{"formula": "polar orthorhombic (Pca21) ZrO2 with Ba on 3.12% of the cation sites and compensating vacancies on 1.56% of the O sites", "case": "(111) film at +3% biaxial strain, one quasi-random Zr31BaO63 cell, single domain, axis 1 the long one and 3 along the polarization as counted from fluorite", "xc": "r2SCAN+rVV10", "remark": "not checked against measurements", "C44 [GPa]": 69, "C55 [GPa]": 40, "C66 [GPa]": 76}
{"formula": "polar orthorhombic (Pca2_1) ZrO2, La on 6.25% of cation sites, Y on 6.25% of cation sites, compensating O vacancies on 3.12% of O sites", "case": "stress-free, one quasi-random Zr28La2Y2O62 cell, single domain, axis 1 the long one and 3 along the polarization as counted from fluorite", "xc": "r2SCAN+rVV10", "remark": "not checked against measurements; the polar phase is strongly distorted", "C44 [GPa]": 53, "C55 [GPa]": 53, "C66 [GPa]": 73}
{"formula": "gadolinium-doped Hf0.5Zr0.5O2 in the polar Pca2_1 phase, Gd on 12.5% of cation sites with compensating V_O on 3.12% of O sites", "case": "(111) film at +2% biaxial strain, one quasi-random Hf14Zr14Gd4O62 cell, single domain, axis 1 the long one and 3 along the polarization as counted from fluorite", "xc": "r2SCAN", "remark": "not checked against measurements; the polar phase is strongly distorted", "C44 [GPa]": 59, "C55 [GPa]": 34, "C66 [GPa]": 61}
{"formula": "Ce-alloyed polar Pca2₁ ZrO2 with Ce on 3.12% of cation sites", "case": "stress-free, one quasi-random Zr31CeO64 cell, single domain, axis 1 the long one and 3 along the polarization as counted from fluorite", "xc": "r2SCAN+rVV10", "remark": "not checked against measurements", "C44 [GPa]": 87, "C55 [GPa]": 88, "C66 [GPa]": 123}
{"formula": "Pca2₁ Hf0.5Zr0.5O2 with Ge on 6.25% and Ti on 6.25% of the cation sites", "case": "stress-free, one quasi-random Hf14Zr14Ge2Ti2O64 cell, single domain, axis 1 the long one and 3 along the polarization as counted from fluorite", "xc": "r2SCAN", "remark": "not checked against measurements", "C44 [GPa]": 76, "C55 [GPa]": 28, "C66 [GPa]": 93}
{"formula": "polar orthorhombic (Pca21) Hf0.5Zr0.5O2", "case": "(001) film at -2% biaxial strain, one quasi-random Hf16Zr16O64 cell, single domain, axis 1 the long one and 3 along the polarization as counted from fluorite", "xc": "LDA", "remark": "not checked against measurements", "C44 [GPa]": 94, "C55 [GPa]": 108, "C66 [GPa]": 155}
{"formula": "polar orthorhombic (Pca21) Hf0.5Zr0.5O2 with Y on 18.8% of the cation sites and compensating vacancies on 4.69% of the O sites", "case": "stress-free, one quasi-random Hf13Zr13Y6O61 cell, single domain, axis 1 the long one and 3 along the polarization as counted from fluorite", "xc": "HSE06", "remark": "not checked against measurements; the polar phase is strongly distorted; a more distorted form of the stress-free polar phase is lower", "C44 [GPa]": 70, "C55 [GPa]": 59, "C66 [GPa]": 85}
{"formula": "polar orthorhombic (Pca21) Hf0.5Zr0.5O2 with La on 12.5% of the cation sites, Ce on 6.25% of the cation sites and compensating vacancies on 3.12% of the O sites", "case": "stress-free, one quasi-random Hf13Zr13La4Ce2O62 cell, single domain, axis 1 the long one and 3 along the polarization as counted from fluorite", "xc": "HSE06", "remark": "not checked against measurements; the polar phase is strongly distorted", "C44 [GPa]": 73, "C55 [GPa]": 60, "C66 [GPa]": 82}
{"formula": "polar orthorhombic (Pca2_1) ZrO2, La on 12.5% of cation sites, Ge on 6.25% of cation sites, compensating O vacancies on 3.12% of O sites", "case": "stress-free, one quasi-random Zr26La4Ge2O62 cell, single domain, axis 1 the long one and 3 along the polarization as counted from fluorite", "xc": "r2SCAN+rVV10", "remark": "not checked against measurements; the polar phase is strongly distorted; a more distorted form of the stress-free polar phase is lower", "C44 [GPa]": 56, "C55 [GPa]": 49, "C66 [GPa]": 77}
{"formula": "polar orthorhombic (Pca21) ZrO2 with Al on 6.25% of the cation sites and compensating vacancies on 1.56% of the O sites, with the dopants filling adjacent cation planes in turn, normal to the polar phase's b axis", "case": "stress-free, Zr30Al2O63 cell, single domain, axis 1 the long one and 3 along the polarization as counted from fluorite", "xc": "r2SCAN", "remark": "not checked against measurements", "C44 [GPa]": 72, "C55 [GPa]": 52, "C66 [GPa]": 92}
{"formula": "polar orthorhombic (Pca21) ZrO2 with Ge on 3.12% of the cation sites", "case": "stress-free, one quasi-random Zr31GeO64 cell, single domain, axis 1 the long one and 3 along the polarization as counted from fluorite", "xc": "r2SCAN+rVV10", "remark": "not checked against measurements", "C44 [GPa]": 83, "C55 [GPa]": 80, "C66 [GPa]": 116}
{"formula": "polar orthorhombic (Pca21) Hf0.5Zr0.5O2 with Al on 12.5% of the cation sites, Ti on 6.25% of the cation sites and compensating vacancies on 3.12% of the O sites", "case": "stress-free, one quasi-random Hf13Zr13Al4Ti2O62 cell, single domain, axis 1 the long one and 3 along the polarization as counted from fluorite", "xc": "PBEsol", "remark": "not checked against measurements; a more distorted form of the stress-free polar phase is lower", "C44 [GPa]": 63, "C55 [GPa]": 40, "C66 [GPa]": 75}
{"formula": "polar orthorhombic (Pca21) Hf0.5Zr0.5O2 with Ge on 6.25% of the cation sites and uncompensated vacancies on 1.56% of the O sites", "case": "stress-free, one quasi-random Hf15Zr15Ge2O63 cell, single domain, axis 1 the long one and 3 along the polarization as counted from fluorite", "xc": "r2SCAN", "remark": "not checked against measurements", "C44 [GPa]": 81, "C55 [GPa]": 71, "C66 [GPa]": 108}
{"formula": "Ti-alloyed polar Pca2₁ ZrO2 with Ti on 12.5% of cation sites", "case": "stress-free, one quasi-random Zr28Ti4O64 cell, single domain, axis 1 the long one and 3 along the polarization as counted from fluorite", "xc": "LDA", "remark": "not checked against measurements", "C44 [GPa]": 81, "C55 [GPa]": 84, "C66 [GPa]": 125}
{"formula": "Pca2₁ ZrO2 with Ba on 6.25% and W on 6.25% of the cation sites", "case": "stress-free, one quasi-random Zr28Ba2W2O64 cell, single domain, axis 1 the long one and 3 along the polarization as counted from fluorite", "xc": "r2SCAN+rVV10", "remark": "not checked against measurements", "C44 [GPa]": 63, "C55 [GPa]": 57, "C66 [GPa]": 85}
{"formula": "polar orthorhombic ZrO2 (space group Pca2₁)", "case": "(111) film at +2% biaxial strain, single domain, axis 1 the long one and 3 along the polarization as counted from fluorite", "xc": "LDA", "remark": "not checked against measurements", "C44 [GPa]": 81, "C55 [GPa]": 77, "C66 [GPa]": 114}
{"formula": "neodymium-doped HfO2 in the polar Pca2_1 phase, Nd on 6.25% of cation sites with compensating V_O on 1.56% of O sites", "case": "(111) film at +2% biaxial strain, one quasi-random Hf30Nd2O63 cell, single domain, axis 1 the long one and 3 along the polarization as counted from fluorite", "xc": "LDA", "remark": "not checked against measurements", "C44 [GPa]": 82, "C55 [GPa]": 69, "C66 [GPa]": 106}
{"formula": "polar orthorhombic (Pca21) HfO2 with Y on 6.25% of the cation sites and compensating vacancies on 1.56% of the O sites", "case": "(001) film at +2% biaxial strain, one quasi-random Hf30Y2O63 cell, single domain, axis 1 the long one and 3 along the polarization as counted from fluorite", "xc": "r2SCAN", "remark": "not checked against measurements", "C44 [GPa]": 83, "C55 [GPa]": 54, "C66 [GPa]": 96}
{"formula": "yttrium-doped ZrO2 in the polar Pca2_1 phase, Y on 6.25% of cation sites with compensating V_O on 1.56% of O sites", "case": "(001) film at 0% biaxial strain, one quasi-random Zr30Y2O63 cell, single domain, axis 1 the long one and 3 along the polarization as counted from fluorite", "xc": "r2SCAN", "remark": "not checked against measurements", "C44 [GPa]": 80, "C55 [GPa]": 72, "C66 [GPa]": 106}
{"formula": "polar orthorhombic (Pca21) ZrO2 with La on 3.12% of the cation sites, Ga on 3.12% of the cation sites and compensating vacancies on 1.56% of the O sites", "case": "stress-free, one quasi-random Zr30LaGaO63 cell, single domain, axis 1 the long one and 3 along the polarization as counted from fluorite", "xc": "HSE06", "remark": "not checked against measurements", "C44 [GPa]": 86, "C55 [GPa]": 76, "C66 [GPa]": 107}
{"formula": "calcium-doped HfO2 in the polar Pca2_1 phase, Ca on 3.12% of cation sites with compensating V_O on 1.56% of O sites", "case": "stress-free, one quasi-random Hf31CaO63 cell, single domain, axis 1 the long one and 3 along the polarization as counted from fluorite", "xc": "HSE06", "remark": "not checked against measurements", "C44 [GPa]": 93, "C55 [GPa]": 83, "C66 [GPa]": 123}
{"formula": "scandium-doped ZrO2 in the polar Pca2_1 phase, Sc on 6.25% of cation sites with compensating V_O on 1.56% of O sites", "case": "(001) film at +1% biaxial strain, one quasi-random Zr30Sc2O63 cell, single domain, axis 1 the long one and 3 along the polarization as counted from fluorite", "xc": "LDA", "remark": "not checked against measurements", "C44 [GPa]": 79, "C55 [GPa]": 80, "C66 [GPa]": 110}
{"formula": "magnesium-doped HfO2 in the polar Pca2_1 phase, Mg on 3.12% of cation sites with compensating V_O on 1.56% of O sites", "case": "(001) film at 0% biaxial strain, one quasi-random Hf31MgO63 cell, single domain, axis 1 the long one and 3 along the polarization as counted from fluorite", "xc": "LDA", "remark": "not checked against measurements", "C44 [GPa]": 90, "C55 [GPa]": 92, "C66 [GPa]": 132}
{"formula": "scandium-doped HfO2 in the polar Pca2_1 phase, Sc on 12.5% of cation sites with compensating V_O on 3.12% of O sites", "case": "stress-free, one quasi-random Hf28Sc4O62 cell, single domain, axis 1 the long one and 3 along the polarization as counted from fluorite", "xc": "r2SCAN+rVV10", "remark": "not checked against measurements", "C44 [GPa]": 81, "C55 [GPa]": 78, "C66 [GPa]": 115}
{"formula": "Pca2₁ Hf0.5Zr0.5O2 with Al on 3.12% and Ta on 3.12% of the cation sites", "case": "stress-free, one quasi-random Hf15Zr15AlTaO64 cell, single domain, axis 1 the long one and 3 along the polarization as counted from fluorite", "xc": "LDA", "remark": "not checked against measurements", "C44 [GPa]": 88, "C55 [GPa]": 93, "C66 [GPa]": 130}
{"formula": "polar orthorhombic (Pca2_1) Hf0.5Zr0.5O2, La on 6.25% of cation sites, Ce on 3.12% of cation sites, compensating O vacancies on 1.56% of O sites", "case": "stress-free, one quasi-random Zr15Hf14La2CeO63 cell, single domain, axis 1 the long one and 3 along the polarization as counted from fluorite", "xc": "r2SCAN", "remark": "not checked against measurements", "C44 [GPa]": 82, "C55 [GPa]": 70, "C66 [GPa]": 105}
{"formula": "zinc-doped ZrO2 in the polar Pca2_1 phase, Zn on 3.12% of cation sites with compensating V_O on 1.56% of O sites", "case": "(111) film at -2% biaxial strain, one quasi-random Zr31ZnO63 cell, single domain, axis 1 the long one and 3 along the polarization as counted from fluorite", "xc": "r2SCAN", "remark": "not checked against measurements", "C44 [GPa]": 81, "C55 [GPa]": 82, "C66 [GPa]": 117}
{"formula": "scandium-doped HfO2 in the polar Pca2_1 phase, Sc on 6.25% of cation sites with compensating V_O on 1.56% of O sites", "case": "stress-free, one quasi-random Hf30Sc2O63 cell, single domain, axis 1 the long one and 3 along the polarization as counted from fluorite", "xc": "r2SCAN+rVV10", "remark": "not checked against measurements", "C44 [GPa]": 92, "C55 [GPa]": 91, "C66 [GPa]": 129}
{"formula": "Ge-alloyed polar Pca2₁ Hf0.5Zr0.5O2 with Ge on 6.25% of cation sites", "case": "(001) film at 0% biaxial strain, one quasi-random Hf15Zr15Ge2O64 cell, single domain, axis 1 the long one and 3 along the polarization as counted from fluorite", "xc": "r2SCAN+rVV10", "remark": "not checked against measurements", "C44 [GPa]": 86, "C55 [GPa]": 69, "C66 [GPa]": 112}
{"formula": "Sc,F-codoped polar orthorhombic Hf0.5Zr0.5O2 (Pca2₁) with Sc on 6.25% of cation sites and F on 3.12% of anion sites", "case": "stress-free, one quasi-random Hf15Zr15Sc2O62F2 cell, single domain, axis 1 the long one and 3 along the polarization as counted from fluorite", "xc": "PBEsol", "remark": "not checked against measurements", "C44 [GPa]": 84, "C55 [GPa]": 86, "C66 [GPa]": 122}
{"formula": "O-deficient orthorhombic Pca2_1 HfO2 with uncompensated vacancies on 3.12% of the O sites", "case": "stress-free, Hf32O62 cell, single domain, axis 1 the long one and 3 along the polarization as counted from fluorite", "xc": "HSE06", "remark": "not checked against measurements", "C44 [GPa]": 99, "C55 [GPa]": 92, "C66 [GPa]": 136}
{"formula": "Si-alloyed polar Pca2₁ Hf0.5Zr0.5O2 with Si on 6.25% of cation sites", "case": "(111) film at -2% biaxial strain, one quasi-random Hf15Zr15Si2O64 cell, single domain, axis 1 the long one and 3 along the polarization as counted from fluorite", "xc": "r2SCAN+rVV10", "remark": "not checked against measurements", "C44 [GPa]": 83, "C55 [GPa]": 45, "C66 [GPa]": 101}